Simulation summary

At the r²SCAN+rVV10 level, a free-standing (100) film of 6 cation layers cut from monoclinic (P21/c) ZrO2 (with 2 × (O replaced by 2 F) on each face per 28 Å² cell) (remark: not checked against measurements) shows a mean bond length of F bound to 2 cations (at the surface) of 2.15 Å, a mean Bader charge of F bound to 2 cations (at the surface) of -0.75 e, a mean bond length of O bound to 4 cations (at the surface) of 2.21 Å and a mean Bader charge of O bound to 4 cations (at the surface) of -1.35 e. At the r²SCAN+rVV10 level, a freestanding (001)-oriented HfO2 thin film 6 cation layers thick, cut from the ferroelectric orthorhombic Pca2_1 phase (polar axis c, with 1 × (F⁻ added on the positive face and O replaced by F on the negative face) per 26 Å² cell) (remark: not checked against measurements) shows a mean bond length of F bound to 2 cations (at the polarization's negative face) of 2.13 Å, a mean Bader charge of F bound to 2 cations (at the polarization's negative face) of -0.76 e, a mean bond length of O bound to 2 cations (at the polarization's negative face) of 1.98 Å, a mean Bader charge of O bound to 2 cations (at the polarization's negative face) of -1.21 e, a mean bond length of O bound to 3 cations (at the polarization's negative face) of 2.16 Å and a mean Bader charge of O bound to 3 cations (at the polarization's negative face) of -1.35 e. According to r²SCAN+rVV10, a freestanding (001)-oriented Hf0.5Zr0.5O2 thin film 6 cation layers thick, cut from the ferroelectric orthorhombic Pca2_1 phase (polar axis c, Hf and Zr in alternate planes, 1×2 cell, with 1 × (F⁻ added on the positive face and O replaced by F on the negative face) per 53 Å² cell) (remark: not checked against measurements) has a mean bond length of F bound to 2 cations (at the polarization's positive face) of 2.13 Å, a mean Bader charge of F bound to 2 cations (at the polarization's positive face) of -0.75 e, a mean bond length of O bound to 2 cations (at the polarization's positive face) of 1.97 Å, a mean Bader charge of O bound to 2 cations (at the polarization's positive face) of -1.23 e, a mean bond length of O bound to 3 cations (at the polarization's positive face) of 2.13 Å and a mean Bader charge of O bound to 3 cations (at the polarization's positive face) of -1.35 e.